Calculated properties

orthorhombic Pca2₁ Hf₀.₅Zr₀.₅O₂, uniform switching through the tetragonal structure, (111) film, ε_biax = +3%, one quasirandom Hf₁₆Zr₁₆O₆₄ cell | HSE06 on r²SCAN+rVV10 geometries (remark: the tetragonal structure is no minimum here, so the path may pass by others) | theoretical energy band gap (at the transition state): 5.81 eV
wurtzite AlN with 16.7% Mg and 16.7% Si on the cation sublattice, fully relaxed, one Al₃₂Mg₈Si₈N₄₈ SQS, uniform switching through the layered hexagonal (P6_3/mmc) structure | HSE06 on r²SCAN+rVV10 geometries | theoretical energy band gap (at the transition state): 4.14 eV
wurtzite AlN with 8.33% Ca and 8.33% Si on the cation sublattice, (0001) thin film, in-plane biaxial strain +3%, one Al₄₀Ca₄Si₄N₄₈ quasirandom supercell, homogeneous ferroelectric switching along the path through the planar h-BN-like configuration | HSE06 on r²SCAN+rVV10 geometries | theoretical energy band gap (at the transition state): 4.22 eV
cell of 16 MgO formula units in the NaCl structure with 1 Be substituting for Mg, (111)-oriented film under -2% biaxial strain, space group Cm | DD-PBE0 on r²SCAN+rVV10 geometries (remark: not checked against measurements) | theoretical energy band gap: 8.19 eV
polar orthorhombic (Pca21) ZrO2 with Ce on 12.5% of the cation sites, (001) film at 0% biaxial strain, one quasi-random Zr28Ce4O64 cell | HSE06 on r²SCAN+rVV10 geometries (remark: not checked against measurements) | theoretical energy band gap (counting any defect levels): 3.87 eV
α-PbO2-type TiO2 with 1 Al for Ti and 1 F for O in 16 formula units, lowest arrangement found, stress-free, space group P1 | HSE06 on r²SCAN+rVV10 geometries (remark: not checked against measurements; the α-PbO2-type cell's phonons weren't tested) | theoretical energy band gap: 4.25 eV
Pca2₁ Hf₀.₂₅Zr₀.₇₅O₂ with 3.12% Ca on cation sites, compensated by vacancies on 1.56% of O sites, zero external stress, random alloy modelled by one Zr₂₄Hf₇CaO₆₃ SQS | hybrid DFT (HSE06) (remark: not checked against measurements) | theoretical energy band gap (counting any defect levels): 5.11 eV
ZnO in the flat-layer P6_3/mmc-type hexagonal structure (planarity imposed), cation sites 2.08% occupied by Ti and 2.08% vacant for charge neutrality, zero external stress, random alloy modelled by one Zn₄₆TiO₄₈ SQS | DFT (r2SCAN) (remark: the same calculation in HSE06 missed its lab check) | theoretical energy band gap (counting any defect levels): 1.30 eV